Simulation summary

At the PBEsol level, NSb2Zr6 in C2/m, #12 shows a bulk modulus K of 133 GPa.